At the optPBE-vdW level, the Ba-Cd-Cu-Zn compound Ba₈Cd₃Cu₃Zn₂ [No. 1] shows an electronic density of states near the Fermi level (within about 0.4 eV) of 0.944 states/eV per atom. At the revTPSS level, NbSiC₂ [No. 156] shows an electronic density of states near the Fermi level (within about 0.4 eV) of 0.382 states/eV per atom. At the AM05 level, the neodymium rhodium germanide NdRh₆Ge₄ [No. 187] shows an electronic density of states near the Fermi level (within about 0.4 eV) of 0.416 states/eV per atom. According to HSE06+D3(BJ), HfZr₃STe₇ [No. 156] (biaxially strained by +1.6% in the (0001) plane) has an electronic density of states near the Fermi level (within about 0.4 eV) of 0.132 states/eV per atom. At the PBEsol level, the Nb-Co-Ni-Al compound Nb₂Co₅NiAl₄ [No. 139] shows an electronic density of states near the Fermi level (within about 0.4 eV) of 0.590 states/eV per atom, a shear modulus (VRH average) of 106.7 GPa, a Hill Young's modulus E_H of 272.2 GPa, an elastic modulus C11 of 330.0 GPa, an elastic modulus C12 of 123.0 GPa and an elastic modulus C13 of 150.9 GPa. At the MS-B86bl level, the hafnium zirconium vanadium germanide HfZrV₆Ge₄ [No. 38] (keeping the HfZrTi₆Ge₄ lattice) shows an electronic density of states near the Fermi level (within about 0.4 eV) of 0.584 states/eV per atom. At the r2SCAN level, the Ir-Rh-Al-Ga compound Ir₂Rh₄Al₃Ga₃ [No. 47] (+1.6% uniaxial strain parallel to [100]) (remark: doubtful: the average over energy may be far from the value at the Fermi level itself, and can even change the other way) shows an electronic density of states near the Fermi level (within about 0.4 eV) of 0.326 states/eV per atom. According to PBEsol, the In-Sn-Bi compound InSnBi [No. 70] has an electronic density of states near the Fermi level (within about 0.4 eV) of 0.514 states/eV per atom. According to PBEsol, Zr₄NO [No. 109] (-1% uniaxial strain parallel to [001]) (remark: doubtful: the average over energy may be far from the value at the Fermi level itself, and can even change the other way) has an electronic density of states near the Fermi level (within about 0.4 eV) of 0.493 states/eV per atom. At the HSE06+D3(BJ) level, the vanadium molybdenum tungsten sulfide V₂MoWS₈ [No. 25] (keeping the Ta₂MoWS₈ lattice) shows an electronic density of states near the Fermi level (within about 0.4 eV) of 0.284 states/eV per atom. At the SCAN+rVV10 level, Ti3Pd2Ni2P4 [Pm] (on the lattice of Zr3Pd2Ni2P4) shows an electronic density of states near the Fermi level (within about 0.4 eV) of 0.453 states/eV per atom. According to PBEsol, the Co-Ag-Cu compound CoAg₆Cu₅ [No. 71] (keeping the CoPt₆Cu₅ lattice) has an electronic density of states near the Fermi level (within about 0.4 eV) of 0.504 states/eV per atom, a spin polarisation near the Fermi level of -44.94 % and a max. atomic spin moment m_s of 1.480 Bohr magnetons.